DFT results

r2SCAN shifted to the HSE06 gap predicts that Li$_{3}$PaSn$_{2}$Se$_{6}$ in C2/m has a calculated onset above band gap of 0.49 eV, an onset of direct absorption at 10 per μm of 2.35 eV, a direct absorption at 589 nm of 1.9 per μm and an efficiency of an ideal solar cell 0.5 μm thick by direct absorption of 17.4 %.

r2SCAN shifted to the HSE06 gap predicts that Ca$_{3}$SF$_{3}$ in R$\bar{3}$ has a calculated onset above band gap of 0.33 eV, an onset of direct absorption at 10 per μm of 2.21 eV, a direct absorption at 589 nm of 0.00 per μm and an efficiency of an ideal solar cell 0.5 μm thick by direct absorption of 15.5 %.

r2SCAN shifted to the HSE06 gap predicts that RbAg$_{2}$AsO$_{4}$ in I$\bar{4}$2m has a calculated onset above band gap of 0.88 eV, an onset of direct absorption at 10 per μm of 4.70 eV, a direct absorption at 589 nm of 0.00 per μm and an efficiency of an ideal solar cell 0.5 μm thick by direct absorption of 3.4 %.

r2SCAN+rVV10 shifted to the HSE06 gap predicts that ZnSb$_{2}$Te in R3m has a calculated onset above band gap of 0.21 eV, an onset of direct absorption at 10 per μm of 1.47 eV, a direct absorption at 589 nm of 26 per μm and an efficiency of an ideal solar cell 0.5 μm thick by direct absorption of 3.9 %.